Simulation summary

Calculations on a full inhibitor layer of HCOOH (bound by HCOOH + NH2* → CHO2* + NH3) on a-Si3N4 with 4.3 NH2/nm² and 4.3 NH/nm² (1.16 nm² cell, 4.3 molecules per nm²) with rev-vdW-DF2//r2SCAN+rVV10 (remark: r2SCAN+rVV10 missed its lab check on layers' densities and losses; one patch of a glass that a learned potential made; the slab has a lower form) yield a mean ΔE_r per molecule of -0.42 eV and a reaction energy for returning the most weakly bound molecule to the layer of -0.32 eV. With HSE06-D3(BJ)//r2SCAN+rVV10, we obtain for a full inhibitor layer of hexanethiol (bound by HexSH + OH* → C6H13S* + H2O) on amorphous HfO2 with 6.7 OH per nm² (1.19 nm² cell, 4.2 molecules per nm²) (remark: r2SCAN+rVV10 missed its lab check on layers' densities and losses; one patch of a glass that a learned potential made; the full layer is unfavourable at 200 °C and 100 Pa) a mean ΔE_r per molecule of -0.37 eV and a reaction energy for returning the most weakly bound molecule to the layer of -0.14 eV. With optB88-vdW//r2SCAN+rVV10, we obtain for a full inhibitor layer of methanethiol (bound by MeSH → CH3S* + ½ H2) on clean Cu(111) (1.48 nm² cell, 6.1 molecules per nm²) (remark: r2SCAN+rVV10 missed its lab check on layers' densities and losses) a mean ΔE_r per molecule of -1.04 eV and a reaction energy for returning the most weakly bound molecule to the layer of -1.03 eV. With optB88-vdW//r2SCAN+rVV10, we obtain for a full inhibitor layer of methanethiol (bound by MeSH → CH3S* + ½ H2) on bare (100) face of TiN (1.78 nm² cell, 6.2 molecules per nm²) (remark: r2SCAN+rVV10 missed its lab check on layers' densities and losses; its electronic state is in doubt) a mean ΔE_r per molecule of -1.17 eV and a reaction energy for returning the most weakly bound molecule to the layer of -0.64 eV. With r2SCAN+rVV10, we obtain for a full inhibitor layer of butylamine (bound by BuNH2 → C4H10N* + ½ H2) on clean Mo(110) (1.54 nm² cell, 5.9 molecules per nm²) (remark: this method missed its lab check on layers' densities and losses) a mean ΔE_r per molecule of -1.55 eV and a reaction energy for returning the most weakly bound molecule to the layer of -1.31 eV. With RPBE//r2SCAN+rVV10, we obtain for a full inhibitor layer of butylsilane (bound by SiH3(nBu) → SiC4H11* + ½ H2) on clean W(110) (1.48 nm² cell, 4.7 molecules per nm²) (remark: r2SCAN+rVV10 missed its lab check on layers' densities and losses; a denser layer of further products may form) a mean ΔE_r per molecule of -1.41 eV and a reaction energy for returning the most weakly bound molecule to the layer of -0.69 eV. Calculations on a full inhibitor layer of tris(dimethylamino)(methyl)silane (bound by SiMe(NMe2)3 + H* → SiC5H15N2* + C2H7N) on amorphous Al2O3 surface with an OH density of 7.2 nm⁻² (1.11 nm² cell, 1.8 molecules per nm²) with ωB97M-V//r2SCAN+rVV10 (remark: r2SCAN+rVV10 missed its lab check on layers' densities and losses; one patch of a glass that a learned potential made; the full layer is bonded otherwise than a lone molecule; the slab has a lower form) yield a mean ΔE_r per molecule of -1.48 eV and a reaction energy for returning the most weakly bound molecule to the layer of -1.46 eV. With optB88-vdW//r2SCAN+rVV10, we obtain for a full inhibitor layer of CF3C2H4SH (bound by CF3C2H4SH → C3H4SF3* + ½ H2) on bare Ru(0001) (1.57 nm² cell, 5.7 molecules per nm²) (remark: r2SCAN+rVV10 missed its lab check on layers' densities and losses) a mean ΔE_r per molecule of -2.14 eV and a reaction energy for returning the most weakly bound molecule to the layer of -1.92 eV. With rev-vdW-DF2//r2SCAN+rVV10, we obtain for a full inhibitor layer of HCOOH (bound by HCOOH + OH* → CHO2* + H2O) on amorphous SiO2 with 4.1 OH per nm² (1.45 nm² cell, 4.1 molecules per nm²) (remark: r2SCAN+rVV10 missed its lab check on layers' densities and losses; one patch of a glass that a learned potential made; the full layer is unfavourable at 200 °C and 100 Pa; the slab has a lower form) a mean ΔE_r per molecule of 0.28 eV and a reaction energy for returning the most weakly bound molecule to the layer of 0.43 eV. Calculations on a full inhibitor layer of butylphosphonic acid (bound by BuPO3H2 + OH* → PC4H10O3* + H2O) on amorphous TiO2 surface with an OH density of 4.1 nm⁻² (1.46 nm² cell, 3.4 molecules per nm²) with ωB97M-V//r2SCAN+rVV10 (remark: r2SCAN+rVV10 missed its lab check on layers' densities and losses; one patch of a glass that a learned potential made) yield a mean ΔE_r per molecule of -1.36 eV and a reaction energy for returning the most weakly bound molecule to the layer of -1.17 eV. Calculations on a full inhibitor layer of acetylacetone (enol) (bound by Hacac + OH* → C5H7O2* + H2O) on model Ru native oxide: disordered RuO2 overlayer on Ru(0001), 3.8 OH per nm² (1.57 nm² cell, 2.5 molecules per nm²) with rev-vdW-DF2//r2SCAN+rVV10 (remark: r2SCAN+rVV10 missed its lab check on layers' densities and losses; its electronic state is in doubt; one patch of a glass that a learned potential made; sensitive to the site) yield a mean ΔE_r per molecule of -0.36 eV and a reaction energy for returning the most weakly bound molecule to the layer of 0.10 eV.